Calculated properties

AgAlB4S8 (space group C2, #5) | r2SCAN meta-GGA | calculated E_gap 2.04 eV
Ba2AsO (space group C2/m, #12) | r2SCAN meta-GGA | heat of formation -1.88 eV atom⁻¹
PbBeO2 (space group Pca2_1, #29) | r²SCAN+rVV10 | heat of formation -2.04 eV atom⁻¹
RbLi(NO3)2 (space group Cm) | HSE06 hybrid DFT | calculated E_gap 4.69 eV
PbCdTeO6 (space group P312, #149) | r2SCAN meta-GGA | heat of formation -1.10 eV atom⁻¹
NaIn4Br5 (space group Cmcm, #63) | HSE06 hybrid DFT | calculated E_gap 1.43 eV
CuTaS3 (space group Pnma, #62) | r²SCAN+D4 | D_calc 5.79 g/cc
NaReO4 (space group I41/a) | HSE06 hybrid DFT | calculated smallest direct gap 5.05 eV
TiAsTe (space group Immm, #71) | DFT (PBE) | magnetization M 0.00 μ_B/atom
CsRbTe2 (space group P4/mmm) | r2SCAN meta-GGA | magnetization M 0.00 μ_B/atom
Rb2S2 (space group Immm, #71) | G₀W₀@r²SCAN, before the exciton | one-shot GW bandgap before subtracting the exciton binding energy 4.18 eV
NaTcF5 (space group C2/c, #15) | r2SCAN meta-GGA | current spin polarization along the optimal direction 0.0 % | maximal altermagnetic spin-splitting energy 0.00 eV | mean altermagnetic band splitting 0.000 eV | energy of the lowest non-altermagnetic order relative to the lowest altermagnetic order -0.2 meV per magnetic atom
NaH2BS3O12 (space group C2, #5) | DD-r²SCANH | calculated E_gap 11.65 eV
OsIrB2 (space group Imm2, #44) | r2SCAN meta-GGA | modulus of elasticity in shear 157.4 GPa | elastic modulus (E) 411 GPa
Ge2SeS (space group P2_1/m, #11) | r2SCAN meta-GGA | heat of formation -0.22 eV atom⁻¹
YCu2 (space group Imma, #74) | DFT (PBE) | magnetization M 0.00 μ_B/atom